First-principles data

## rutile-structured TiO2 with Ti-site co-substitution of 1 Ca and 2 Ta per 8-f.u. supercell, lowest-energy configuration found, relaxed at zero stress, space group Cm, ideal rutile axes a ≤ b, single domain, clamped, 0 K
r2SCAN+rVV10 with PBEsol's Born charges and ε∞ results
remark: this method missed its lab check; the cell is polar, so this may be a frozen ferroelectric's response; undoped rutile TiO2 comes out much too soft
mean static dielectric constant ε0: 95.4
zero-frequency relative permittivity along a: 104
b-axis static k value: 104
εc(0): 78.6

## CuAl (space group C2/m), (100) surface, outer planes as cut: Al/Al/Cu/AlCu at depths of 0.0/0.3/0.5/1.5 Å, axes: 12.1 × 4.1 × 6.9 Å
r2SCAN+rVV10//rev-vdW-DF2 results
remark: not checked against measurements
E_vac − EF: 4.36 eV